AgAsMoO6 [Pbca]; an independent-particle absorption spectrum (r²SCAN, shifted to HSE06's gap); birefringence at 589 nm 0.194; n at 589 nm 2.19; calculated absorption onset offset E_onset − E_g 0.12 eV
delafossite copper gallium oxide [R-3m]; an independent-particle absorption spectrum (r²SCAN+rVV10, shifted to HSE06's gap); birefringence at 589 nm 0.284; n at 589 nm 2.22; calculated absorption onset offset E_onset − E_g 1.93 eV
Ge3Hg3O17Si5 [P1]; an independent-particle absorption spectrum (r²SCAN, shifted to HSE06's gap); birefringence at 589 nm 0.487; n at 589 nm 1.83; calculated absorption onset offset E_onset − E_g 0.10 eV
NaMgSb [P4/nmm]; an independent-particle absorption spectrum (r²SCAN+rVV10, shifted to HSE06's gap); birefringence at 589 nm 0.167; n at 589 nm 3.43; calculated absorption onset offset E_onset − E_g 0.47 eV